KLaTi₂O₆ in P4/mmm, neutral La vacancy, cell size N_atoms = 40 by DFT-r2SCAN => largest spin moment on one atom 0.219 μB
Gd₂O₃, (0001)-oriented film, ca. 12 Å thick by r2SCAN+D3(BJ)-ATM => largest spin moment on one atom 6.834 μB